Calculated properties

amorphous phase of Y2O3, one Ar atom, at one cell's bottleneck, in a ring of 5 Y and 5 O atoms, centred 1.61 Å from the nearest atom of the undisturbed glass, closest contact Ar to O 2.66 Å by r²SCAN on r²SCAN+rVV10 geometries (remark: not checked against measurements; a learned potential made the glass; bonds of the glass change; one of the path's saddles is unconfirmed, so the barrier may be too low; a lower path may be missing) -> permeation activation energy E_P (maximum along the most favorable pathway through the glass, measured from the free gas) 3.96 eV, E_TS − E_min for diffusion (TS: highest point of the easiest path through the glass, min: lowest-energy site) 2.42 eV
Ru(CO)4* on O-precovered Ru(0001), 5.9 O nm⁻², supercell area of 1.02 nm² by rev-vdW-DF2 -> total net Bader charge summed over the adsorbate atoms -0.30 e, adsorbate-induced work function change 0.04 eV, highest-frequency harmonic mode of the adsorbate 2050 cm⁻¹
bulk CdTe (F-43m) in which 1.56% of the tellurium sites are occupied by phosphorus (impurity density 2.3×10²⁰ cm⁻³), regular array of uncharged dopant atoms, r2SCAN+rVV10-optimized cell of the undoped host, spin-orbit effects omitted by TASK on r²SCAN geometries (remark: the same calculation in HSE06 missed its lab check) -> doping-induced increase in optical bandgap 0.133 eV, optical effective mass of the valence-band holes 0.631 mₑ, ω_p (unscreened) 0.703 eV
Si, substitutional Sn neighboring the Ni interstitial (Sn_{Si}–Ni_{i}), charge +1, spin 1/2, about Cs symmetry, nucleus: Si with 4 Si at 2.36 Å, 5.9 Å from the atom with the most spin, mean of 2 alike by HSE (remark: sensitive to the k-mesh; the isotropic part lacks core polarization) -> smallest-magnitude principal value of the ²⁹Si hyperfine tensor -3.99 MHz, intermediate-magnitude principal value of the ²⁹Si hyperfine tensor -4.31 MHz, ²⁹Si principal hyperfine coupling constant of largest magnitude -10.6 MHz
dissociation of adsorbed AlH(CH3)2 into adsorbed Al(CH3)2 and H on the Ru-covered, Al-terminated RuAl(100) surface (22.3 Ru nm⁻²), supercell area of 1.07 nm² by rev-vdW-DF2 (remark: this method missed its lab check on clean surfaces' barriers; the layer has a lower arrangement that the search missed; the program warned about an electronic state; the layer is metastable; the top lies below the separated reactants or products) -> transition-state level on the energy profile, with the gas-phase reactant as zero -4.27 eV, change in transition-state energy from the clean surface, with both energies relative to the gas -3.36 eV
InP (F-43m), In primary knock-on atom (PKA), single 10.9 eV recoil event, 4 P nearest neighbours, 144-atom supercell at 0 K, initial velocity ~3° from [-1-1-1] and 68° from the vector to one of those neighbours, aimed to miss the P atom 4.4 Å ahead by 2.2 Å by HSE06 on r²SCAN geometries (remark: not checked against measurements; may be off, as a trajectory didn't conserve energy well) -> highest potential energy of any trajectory frame, referenced to the ideal crystal 9.40 eV
ZnO, As on the O site (AsO), M_tot = 0 μ_B at q = +5, M_tot = 1 μ_B at q = +4, metastable state at q = +5 by r²SCAN (remark: it has rearranged away from the named sites; one charge is never the lowest (negative U); the same atoms are lower as another defect; an unsure charge correction; from an extrapolated curve; such values missed their lab check) -> lattice relaxation energy in charge state +5, starting from the relaxed structure of charge state +4 1.75 eV, lattice relaxation energy in charge state +4, starting from the relaxed structure of charge state +5 1.60 eV
transition state for the oxidative addition reaction RhCl3 + Cl2 → RhCl5 in the gas phase, triplet channel by ωB97X-D3(BJ) -> scissile Cl–Cl bond length 2.20 Å, Mayer BO (Cl-Cl, breaking) 0.76, Rh···Cl distance, shorter forming bond 2.29 Å, shorter forming Rh-Cl bond, Mayer bond order 0.67, length of the longer forming Rh–Cl bond 2.45 Å, Rh–Cl Mayer BO, longer forming bond 0.50
MgO, Pd on the Mg site (PdMg), defects of charge +2 at 1 × 10²⁰ cm⁻³, no scattering by free electrons or holes by r²SCAN + T-matrix and Boltzmann transport (remark: this method missed its lab check on dopants that give free carriers; the defect's scattering is probably a little low) -> average phonon-defect scattering rate at 2 THz due to force-constant changes only 0.028 ns⁻¹, average phonon-defect scattering rate at 3 THz due to force-constant changes only 0.16 ns⁻¹, average phonon-defect scattering rate at 4 THz due to force-constant changes only 0.57 ns⁻¹, average phonon-defect scattering rate at 6 THz due to force-constant changes only 6.2 ns⁻¹, average phonon-defect scattering rate at 8 THz due to force-constant changes only 46 ns⁻¹, average phonon-defect scattering rate at 12 THz due to force-constant changes only 160 ns⁻¹
zinc–oxygen bond breaking in Zn(OH)(H2O)2–OZn(OH)(H2O)2 on reaction with HBr in water (cluster model of an oxide of indium, gallium, zinc or tin, for example IGZO or ITO), 3 extra explicit H2O, [etchant] = 1 M (pre-associated), not the lowest path found, metal first coordinates the incoming group by ωB97M-V/SMD//B3LYP-D4 (remark: this method missed its lab check; rough, as a constrained structure stands in for a saddle; the metal has fewer neighbors than in many solids, so may react far more easily than its film; the metal may hold too few waters; ωB97M-V's barriers on metals are below measured ones; forms with a further bridge, which can be much lower, were left out) -> effective activation Gibbs energy at 25 °C (maximum rise above the lowest preceding minimum, reactants included) 51.9 kJ mol⁻¹
amorphous In-Ga-O with In:Ga = 1:5, O atom (neighbours Ga at 1.82 Å (which has 5 O), Ga at 2.07 Å (6 O), In at 2.08 Å (5 O)), melt-quench model no. 1, without defects, 1 eV smearing, energy calibration from the experimental ZnO peak position by LAK with a full core hole on r²SCAN geometries (remark: such values missed their lab check; a learned potential made the glass) -> O K-edge absorption onset at a cross section of 0.25 Mb 531.78 eV, center of mass of the O K-edge XAS spectrum between 528 and 548 eV 538.44 eV, position of the 1st of 2 absorption peaks at the O K edge 533.5 eV, position of the 2nd of 2 oxygen K-edge absorption peaks 537.6 eV
low-cristobalite SiO2(101) (single-silanol coverage: 4.9 nm⁻²), band of the O-H stretch of weakly hydrogen-bonded OH bonded to Si (the higher in wavenumber of 2 such; 2 modes per cell) at the reacting site before the step O-H* + InMe3 → O-InMe2* + CH4, 1.6 nm² surface cell by GGA-PBEsol (remark: such values missed their lab check in r2SCAN+rVV10) -> ω_harm (intensity-weighted mean) 3588 cm⁻¹
α-Al2O3 (R-3c), C on the O site neighboring the H interstitial (C_{O}–H_{i}), spin magnetic moments of 1 and 0 μB in charge states 0 and -1, respectively by HSE06 + one-dimensional multiphonon theory (remark: other routes probably dominate; depends on where the coupling is taken; such values missed their lab check badly, and real capture can be far faster) -> hole capture cross-section σ_p at 300 K via direct multiphonon emission, defect charge q = -1 before capture 2e-20 cm², hole capture cross-section σ_p at 150 K via direct multiphonon emission, defect charge q = -1 before capture 2.5e-20 cm², hole capture cross-section σ_p at 450 K via direct multiphonon emission, defect charge q = -1 before capture 3.5e-20 cm², hole trapping coefficient at 300 K via direct multiphonon emission, trap charge state -1 prior to capture 1.6e-13 cm³/s, thermal activation energy of σ_p near 300 K, hole capture by the defect in charge state -1 0.02 eV
amorphous Ga-Zn-O with Ga:Zn = 1:1, 36 Zn atoms, non-defective cell, melt-quench realization 7 by LAK on r²SCAN geometries (remark: such values missed their lab check; a learned potential made the glass) -> absolute zinc-67 quadrupolar coupling C_Q averaged over all zinc atoms 22.5 MHz, mean absolute ⁶⁷Zn quadrupolar coupling constant C_Q over the 30 sites coordinated by 4 O atoms 23.4 MHz, mean absolute ⁶⁷Zn quadrupolar coupling constant C_Q over the 6 sites coordinated by 5 O atoms 17.9 MHz
GaN(0001)–Al2SiO5 interface structure, N atom (bonded to 1 Ge at 1.80 Å and 3 Ga at 2.00 to 2.08 Å; bonded to the added Ge; 1.5 Å into the GaN from the interface at the Ga face (0001) of GaN) at a Ga dangling bond (backed by three N) with Ge in place of the Ga (charge +2; 1.3 Å into the GaN from the interface at the Ga face (0001) of GaN) in a stack by HSE (remark: one small model of the interface) -> nitrogen partial atomic charge (IAO scheme, ground state) -0.84 e
Zn2SnO4 (P4122) doped with In on 3.12% of the Zn sites (7.7×10²⁰ cm⁻³), periodic supercell, dopant charge state q = 0, site next to 6 O, undoped r2SCAN cell parameters, site point group 2, SOC not included by LAK on r²SCAN geometries (remark: not checked against measurements; another form is close in energy, and other methods may prefer it) -> Fermi level relative to the conduction band minimum 0.944 eV